crystal, space group, system, functional, remark, result
CuNb₃, Cmmm, at the lattice parameters of Nb₃Pd, r2SCAN, -, "density of states within about 0.2 eV of the Fermi level 0.833 states/eV per atom; mean Fermi velocity 4.288 10⁵ m/s; Drude plasma energy (mean over directions) 5.747 eV; resistivity times mean free path, ρλ (mean over directions) 8.397 10⁻¹⁶ Ω m²"
NiCoRuW, Pmmm, "(001) plane strained biaxially by +3%, remaining dimensions unchanged", r²SCAN+rVV10, -, "density of states within about 0.2 eV of the Fermi level 0.680 states/eV per atom; mean Fermi velocity 3.496 10⁵ m/s; spin polarisation near the Fermi level 23.74 %; largest spin moment on one atom 1.451 μB; energy relative to the unstrained cell 41.27 meV/atom; mean in-plane stress, positive in tension 16.22 GPa"
Sn₂CuAuPd₄, Amm2, -, PBEsol, -, density of states within about 0.2 eV of the Fermi level 0.437 states/eV per atom
CuSr₂, Pnnm, at the lattice parameters of Sr₂Au, r²SCAN+D3(BJ), -, density of states within about 0.2 eV of the Fermi level 0.664 states/eV per atom
In₄ScLa, P6/mmm, -, r2SCAN, doubtful, density of states within about 0.2 eV of the Fermi level 0.420 states/eV per atom; Drude plasma energy (along c) 2.772 eV
AlZn₃Rh₄, I4/mmm, -, LDA, -, density of states within about 0.2 eV of the Fermi level 0.401 states/eV per atom
SrAlSi2, P-3m1, -, SG4, doubtful, density of states within about 0.2 eV of the Fermi level 0.236 states/eV per atom
Al₆NbTi, Cmmm, -, PBEsol, -, density of states within about 0.2 eV of the Fermi level 0.318 states/eV per atom; shear modulus (Hill average) 102.5 GPa; Young's modulus (Hill average) 240.6 GPa; Poisson's ratio (Hill average) 0.173; longitudinal speed of sound in a polycrystal 8.032 km/s; transverse speed of sound in a polycrystal 5.051 km/s
Ba2FeO3, Immm, -, LDA, -, density of states within about 0.2 eV of the Fermi level 0.491 states/eV per atom; spin polarisation near the Fermi level -75.34 %; largest spin moment on one atom 2.370 μB
AgFrF₅, C2/m, -, PBEsol, -, density of states within about 0.2 eV of the Fermi level 0.073 states/eV per atom
AlCo₂Ge₂, P3̄m1, "(0001) plane strained biaxially by +2%, remaining dimensions unchanged", PBEsol, -, "density of states within about 0.2 eV of the Fermi level 0.377 states/eV per atom; energy relative to the unstrained cell 10.16 meV/atom; mean in-plane stress, positive in tension 5.772 GPa"
Cu₅YTe, P4/mmm, at the lattice parameters of YPd₅Te, LDA, -, density of states within about 0.2 eV of the Fermi level 0.445 states/eV per atom
In2Te, R-3m, at 2 GPa, vdW-DF-cx, -, density of states within about 0.2 eV of the Fermi level 0.360 states/eV per atom
CdNi2Ga, P4/mmm, -, r²SCAN+rVV10, -, density of states within about 0.2 eV of the Fermi level 0.524 states/eV per atom; mean Fermi velocity 5.359 10⁵ m/s
Nb₂Ta₂V, C2/m, -, PBEsol, -, density of states within about 0.2 eV of the Fermi level 1.506 states/eV per atom; shear modulus (Hill average) 48.31 GPa; Young's modulus (Hill average) 133.8 GPa; Poisson's ratio (Hill average) 0.384; longitudinal speed of sound in a polycrystal 4.651 km/s; transverse speed of sound in a polycrystal 2.017 km/s
Hf₂Ge, I4/mcm, "uniaxial [110] strain of +1%, laterally clamped", r2SCAN, -, "density of states within about 0.2 eV of the Fermi level 0.319 states/eV per atom; energy relative to the unstrained cell 1.520 meV/atom; uniaxial stress, positive in tension 2.530 GPa"